formula; space group; case; method; remark; result
V_O–2H complex near the interface of a-La2O3 on a-SiO2; -; 1.6 Å into the amorphous SiO2 from interface 1; hybrid DFT (HSE06); one site in one model; total spin magnetisation in charge state 0 0.00 μ_B
O interstitial in the interfacial region of Al2O3 on As-terminated (001) In0.5Ga0.5As; -; 3.1 Å into the In0.5Ga0.5As from interface 1, the upper As-terminated (001) face of In0.5Ga0.5As against Al2O3, bonded to 1 As + 1 Ga at charge 0, bonded to 1 Al + 1 Ga at charge -2; hybrid DFT (HSE06); "one site in one model; one charge is only metastable; not converged with the cell's size; its depth differs with its charge; this method missed its lab check; includes rebonding"; 1D configuration coordinate offset ΔQ, charge states 0/-1 23.5 amu^½ Å
splitting of surface-bound HCOOH into surface-bound HCOO and one hydrogen adatom on rhodium (111) precovered with methylcyclopentadienyl at an areal density of 1.9 nm⁻²; -; 1.57 nm² cell; optB88-vdW//rev-vdW-DF2; "the same calculation in rev-vdW-DF2 missed its lab check on clean surfaces' barriers; the clean surface's cell may differ in width"; change in apparent activation energy relative to the clean surface, both measured from the gas phase -0.14 eV
hexagonal Al3Ir; P63/mmc; -; PBEsol on rescaled r2SCAN geometries; not checked against measurements; bulk ballistic conductance per unit area along [1-100] at 300 K 0.264 ×10¹⁵ S/m²
hydroxyl-terminated wurtzite ZnO(0001) with bridging OH at a surface density of 5.6 nm⁻²; -; "N atom (bonded to 2 C and Hf; one of 2 alike) of intact adsorbed Hf(NMe2)4, coverage 0.92 per nm²"; r2SCAN ΔSCF on r2SCAN+rVV10 geometries; "not checked against measurements; the slab has an unscreened polarization field; a bond of the surface opens"; "N 1s core-electron binding energy shift (ΔCEBE) relative to N coordinated by 2 C and one Hf in the free TDMAH molecule -2.65 eV; initial-state N 1s CLS vs N bonded to 2 C and Hf in Hf(NMe2)4(g) -1.68 eV; final-state (FS) term of the N 1s CLS vs. N coordinated by 2 C and Hf in a free TDMAH molecule -0.97 eV"
amorphous In-Ga-Zn oxide (In:Ga:Zn = 5:1:3); -; "O atom (neighbours Ga at 1.82 Å (which has 4 O), Zn at 1.99 Å (4 O), In at 2.10 Å (5 O); 2.57 Å from the defect) at an O vacancy (charge +2; the missing O was bonded to 2 In and 1 Ga; nearest metals In at 1.4 Å, In at 2.5 Å, Zn at 2.9 Å, Ga at 3.0 Å and Zn at 3.3 Å)"; r2SCAN ΔSCF; "not checked against measurements; a learned potential made the glass; includes a lasting rearrangement of the glass; without the cell's charged background, about 0.2 eV higher per unit of positive charge"; O 1s binding energy relative to the average for oxygen in the defect-free film 0.17 eV
gas-phase dissociation V(vinyl)4⁻ → V(vinyl)3 + C2H3⁻; -; -; ωB97M-V//ωB97X-D3(BJ); not checked against measurements; dissociation energy (T = 0 K) 3.62 eV
ScBr3/Al3Sc(111) adsorption system (Al/Sc-terminated, 5.2 C2H5/nm² preadsorbed); -; 1.16 nm² cell; optB88-vdW//rev-vdW-DF2; "the same calculation in rev-vdW-DF2 missed its lab check on clean surfaces; it binds differently on the clean surface"; adsorption energy difference from the bare surface (positive if weaker) 1.78 eV
zirconium in place of an hafnium atom in amorphous Hf41Si11N48; -; mean over sites; DFT (r2SCAN); a learned potential made the glass; "QB(Zr) 1.93 e; Bader volume of Zr 12.9 Å³; m_Zr 0 μ_B; first-neighbour distance of the Zr atom 2.15 Å"
amorphous In-Ga oxide (In:Ga = 1:1); -; "In atom (bonded to 5 O; 3.31 Å from the defect) at interstitial H (charge -1; as H on metal; nearest metals Ga at 1.5 Å, Ga at 1.7 Å, Ga at 2.9 Å, In at 3.0 Å and In at 3.3 Å)"; DFT (r2SCAN); "such values missed their lab check, which had only other elements; a learned potential made the glass; usually not the lowest form at this charge; the sign means little, as η is near 1"; "¹¹⁵In quadrupole coupling C_Q (eQV_zz/h) -142 MHz; electric field gradient asymmetry parameter 0.97"
an O vacancy with added 2 H near the interface of amorphous Al2O3 on SnO(001); -; 2.7 Å into the SnO from interface 1; HISS; "one site in one model; includes a wider rearrangement of the stack; a lower state of another sort isn't counted; the passivant doesn't stay bonded at the defect; not checked against measurements"; ΔE_rxn for passivation at EF = (EC + EV)/2 of SnO (molecular H2 reservoir, negative = exothermic) 0.27 eV
amorphous phase of In-Ga-Zn-O with 1:3:6 cation stoichiometry; -; "In atom (neighbours O at 2.05, 2.09, 2.10, 2.18 and 2.24 Å; nearest metal Zn at 2.98 Å; 3.6 Å from the defect) at an O vacancy holding one H (charge 0; as H on metal; the missing O was bonded to 3 In and 1 Zn; nearest metals Zn at 2.3 Å, In at 2.3 Å, In at 2.3 Å, In at 2.6 Å and In at 3.0 Å)"; DFT (r2SCAN); "a learned potential made the glass; it may ionize in a larger cell; this form is never the stable one in HSE06"; "s-orbital spin population in the atom's PAW sphere 0.004 electrons; p-projected spin density integrated over the atomic PAW sphere 0.000 electrons; spin-up minus spin-down d occupation in the atom's PAW sphere 0.000 electrons"
bare silicon (100) with p(2×2) dimer buckling; -; one impact of a neutral 35 eV Ar atom, incident along the normal, aimed at a point 0.1 Å from the middle of the widest gap between the top atoms, on a line that passes 2.00 Å from Si 1.4 Å below the top and 0.10 Å from Si 2.7 Å below the top, slab at 0 K, depths below the host's highest atom, negative above it; r2SCAN molecular dynamics; one trajectory, not a mean; potential energy change at 693.2 fs 10.21 eV
amorphous phase of In-Ga-Zn-O with 2:3:1 cation stoichiometry; -; "H atom (neighbours Ga at 1.66 Å (which has 4 O), In at 2.38 Å (5 O); nearest O at 2.56 and 2.57 Å) at an O vacancy holding one H (charge +1; as H on metal; the missing O was bonded to 1 In, 2 Ga and 1 Zn; nearest metals Ga at 2.0 Å, Zn at 2.1 Å, In at 2.3 Å, Ga at 2.4 Å and Ga at 3.4 Å)"; HSE06 on r2SCAN geometries; "such values missed their lab check, which had only other elements; a learned potential made the glass; includes a lasting rearrangement of the glass"; "C_Q (e²qQ/h) of ²H 0.063 MHz; electric field gradient asymmetry parameter 0.13"
monoclinic GaAl7N8; Cm; Re incorporated on the Ga sublattice, an ordered alloy; DFT (r2SCAN); the spin is unsure; "unpaired electron number in the q = -2 state 0.0; local magnetic moment on the Re atom in charge state +3, within its PAW sphere 0.74 μ_B; local magnetic moment on the Re atom in charge state +2, within its PAW sphere 1.52 μ_B; local magnetic moment on the Re atom in charge state +1, within its PAW sphere 0.80 μ_B; local magnetic moment on the Re atom in charge state -1, within its PAW sphere 3.35 μ_B"
N3≡Ga• + SH near the polar-face Si3N4/GaN interface; -; 0.6 Å into the GaN from interface 1, the Ga face, (0001), of GaN against Si3N4; hybrid DFT (HSE06); "one site in one model; the site was built around H, so may be tight; a lower structure may be missing; not checked against measurements"; "passivation reaction energy (negative if exothermic) exchanging atoms with orthorhombic S8 and H2 molecules (Fermi level at mid-gap of GaN) 0.97 eV; ΔE_pass for H2S → 1/2 H2 passivation (exothermic < 0), EF at midgap of GaN 1.40 eV"
clean W(110) surface; -; "C atom (in C2H6N; bonded to 3 H and N; one of 2 alike) of the adsorbed product of the step Ti(NMe2)4 → Ti(NMe2)3* + NMe2*, coverage 0.88 per nm²"; RPBE ΔSCF on r2SCAN+rVV10 geometries; "not checked against measurements; the product may have lower forms"; core-level C 1s binding-energy shift (relative to C bonded to 3 H and N in gaseous Ti(NMe2)4, a mean over 8 such atoms, after adding the adsorbate-free surface's work function) -0.76 eV
otherwise clean (110)-oriented InP surface; -; reaction C2H5* + H* → C2H6(g) (recombinative desorption) at two bonded surface atoms (In-C2H5 and P-H), 1.47 nm² cell; rev-vdW-DF2//r2SCAN+rVV10; not checked against measurements; "energy of reaction to the separated products -0.16 eV; E_rxn, adsorbed final state, no desorption -0.41 eV; desorption energy of the gas-phase product 0.25 eV"
an adlayer of NO on Al/Ru-terminated RuAl(110); -; 1.01 nm² cell; RPBE//rev-vdW-DF2; not checked against measurements; average binding energy per adsorbate at 13.8 per nm², with negative meaning bound -1.25 eV
α-cristobalite SiO2(101) with 4.9 single silanols per nm²; -; "band of the rock of CH3 bonded to Si (mixed with the antisymmetric Si-C stretch of CH3 bonded to Si; the 2nd highest in wavenumber of 3 such; 2 modes per cell) at the reacting site before the step O-SiMe3* + Si2Cl6 → O-Si(SiCl3)Cl2* + SiMe3Cl (earlier: SiMe3(NMe2) binds at O-H and loses NMe2 as HNMe2; SiCl3 = trichlorosilyl), 1.6 nm² cell"; r2SCAN+rVV10; such values missed their lab check in r2SCAN+rVV10; "lowest harmonic frequency in the band 758 cm-1; highest harmonic frequency in the band 768 cm-1"
amorphous indium gallium oxide with an atomic In:Ga ratio of 1:5; -; O atom (bonded to 3 Ga at 1.83 to 1.87 Å), defect-free, quenched sample 4; r2SCAN with semicore states; "such values missed their lab check; a learned potential made the glass"; C_Q(¹⁷O) 5.58 MHz
a single Mo adatom on Al(111) with Si in a quarter of its top layer; -; -; r2SCAN+rVV10; the added element's arrangement is assumed; "shortest interatomic distance to Al at the top of the lowest hopping barrier 2.53 Å; adatom z coordinate at the saddle point of the easiest hop, with the clean surface's topmost atom at z = 0 1.90 Å; size of the adatom's Hirshfeld spin moment at the activated state of the easiest hop 3.23 μ_B"
4H-SiC; P63mc; Ta on C's site, 4H polytype, quasi-cubic (k) C site, charge +3, Ta relaxed off the site, like an interstitial beside a vacancy, no free-carrier scattering, averaged over directions; PBEsol (partly with r2SCAN force constants) + T-matrix and Boltzmann transport; "the same calculation in r2SCAN missed its lab check on dopants that give free carriers; the defect's scattering is probably a little low; from a small supercell, whose images affect the defect strongly"; "threshold defect concentration (10% decrease in lattice thermal conductivity κ_lat, 300 K) 5.6e+17 cm⁻³; threshold defect concentration (50% decrease in lattice thermal conductivity κ_lat, 300 K) 1.2e+19 cm⁻³"
amorphous Ga-Zn oxide (Ga:Zn = 2:1); -; "O atom (bonded to 2 Ga and 1 Zn; 3.45 Å from the defect) at an O vacancy (charge 0; the missing O was bonded to 2 Ga and 1 Zn; nearest metals Ga at 1.4 Å, Zn at 1.7 Å, Ga at 1.8 Å, Zn at 3.3 Å and Ga at 3.5 Å)"; DFT (r2SCAN); "such values missed their lab check; a learned potential made the glass"; "C_Q(¹⁷O) 5.46 MHz; electric field gradient asymmetry parameter 0.62"
GaP; -; S–S complex (S_P–S_P), charge +1, spin 1/2, about C2v symmetry, nucleus: S with 4 Ga at 2.38 to 2.53 Å, part of the defect, 2.53 Å from the atom with the most spin, mean of 2 alike; r2SCAN on HSE06 geometries; this charge is never the stable one; "CQ(³³S) 5.74 MHz; net spin within the atom's Voronoi cell 0.104 electrons"
C on N's site with added H near the interface of pseudomorphic Al0.25Ga0.75N on GaN(0001); -; 4.2 Å into the GaN from interface 1, the Ga face, (0001), of GaN against Al0.25Ga0.75N; TASK; "one site in one model; shallow levels aren't counted"; equilibrium defect charge state across the full band gap of GaN 0.00 e
o-HfO2 (Pca2₁, polar) with 3.12% of O sites vacant and uncompensated; -; clamped to the polar phase's (001) plane at +2% biaxial strain, in its own lowest orientation, Hf32O62 cell; HSE06 on r2SCAN+rVV10 geometries; not checked against measurements; calculated bandgap (counting any defect levels) 2.10 eV
2H-MoS2 (P63/mmc) doped on the Mo site to Zr/(Zr + Mo) = 12.5% (2.3×10²¹ cm⁻³); -; bulk layered crystal, periodic array of neutral dopants, at the undoped r2SCAN+rVV10 lattice, no spin-orbit coupling; LAK on r2SCAN+rVV10 geometries; the same calculation in HSE06 missed its lab check; "m*_opt along c (rigid-band model of the undoped host at the same hole density) 1.61 m_0; optical (conductivity) effective mass of holes normal to the c axis (undoped host, RBA, same carrier density) 0.937 m_0"
aqueous-phase hydrolysis of the Sc-O linkage by H3O⁺ in the ScCl2(H2O)-OSc(OH)2(H2O) cluster representing Sc2O3; -; 3 further explicit waters, etchant at 1 mol/L, hydrolysis; ωB97M-V/SMD//B3LYP-D4; "this method missed its lab check; the change with temperature is unreliable; the metal has fewer neighbors than in many solids, so may react far more easily than its film; the metal may hold too few waters; ωB97M-V's barriers on metals are below measured ones; forms with a further bridge, which can be much lower, were left out"; "ΔG‡(80 °C, largest rise from reactants or any earlier minimum) 60.8 kJ/mol; log10 k (Eyring, per bond, k in s⁻¹, 80 °C, 1 M etchant) 3.9; ΔG‡(160 °C, largest rise from reactants or any earlier minimum) 63.2 kJ/mol; log10 k (Eyring, per bond, k in s⁻¹, 160 °C, 1 M etchant) 5.3"
OH-terminated m-ZrO2(-111) (4.5 bridging OH nm⁻²); -; "C atom (in C6H18N3O3Zr; bonded to 2 H, N and O) of the adsorbed product of the step O-Zr(NMe2)3* + O3 → O-Zr(NMe2)2(NMeCH2-OOOH)* (earlier: Zr(NMe2)4 binds at O-H and loses NMe2 as HNMe2), coverage 0.75 per nm²"; HSE06 ΔSCF on r2SCAN+rVV10 geometries; "not checked against measurements; the product may have lower forms"; C 1s core-level shift (CLS) vs. gas-phase Zr(NMe2)4 C bonded to 3 H and N, mean of 8 alike atoms 0.99 eV
monoclinic HfO2; P21/c; Mg–Cu complex (Mg_Hf–Cu_i), charge +2, spin 1/2, about C1 symmetry, nucleus: O with 3 Hf at 2.03 to 2.19 Å, 2.72 Å from the atom with the most spin; r2SCAN on HSE06 geometries; -; "CQ(¹⁷O) -0.81 MHz; net spin within the atom's Voronoi cell 0.064 electrons"
amorphous indium zinc oxide with an atomic In:Zn ratio of 1:2; -; "In atom (bonded to 6 O; 2.84 Å from the defect) at an O vacancy holding two H (charge 0; as two H on metals; the missing O was bonded to 1 In and 3 Zn; nearest metals Zn at 1.8 Å, In at 1.8 Å, Zn at 2.2 Å, Zn at 2.7 Å and In at 3.2 Å)"; LAK on r2SCAN geometries; "such values missed their lab check, which had only other elements; a learned potential made the glass"; ¹¹⁵In quadrupole coupling C_Q (eQV_zz/h) 230 MHz